Calculated properties

BiSBr, 2D sheet, +0.75% in-plane biaxial strain
functional: PBE
remark: without LO-TO splitting
highest optical phonon frequency at Γ: 234 cm^-1

Al₆Cu₃Mn₂Re in C2/m, no. 12
functional: PET-OMat-S (machine-learned potential)
remark: without LO-TO splitting
highest optical phonon frequency at Γ: 336 cm^-1